Calculated properties

| Formula | Space group | System | Functional | Remark | Ir–F nearest-neighbour bond length for charge +3 [Å] | Δr(Ir) from the lattice site, q = +3 [Å] | Ir–F nearest-neighbour bond length for charge +2 [Å] | Δr(Ir) from the lattice site, q = +2 [Å] | Ir–F nearest-neighbour bond length for charge +1 [Å] | Δr(Ir) from the lattice site, q = +1 [Å] |
|---|---|---|---|---|---|---|---|---|---|---|
| CaF2 | Fm-3m | Ir on Ca's site | HSE06 | this charge state isn't settled | 1.99 | 0.00 | 1.98 | 0.00 | 2.02 | 0.01 |